{"formula": "Ge", "sg": "Fd-3m", "case": "under uniaxial tension along [211], all other stress components relaxed", "xc": "r2SCAN", "shortest Ge-Ge distance (among the unstrained crystal's neighbours, at the highest stress) [Å]": 2.47, "longest Ge-Ge distance (among the unstrained crystal's neighbours, at the highest stress) [Å]": 2.83}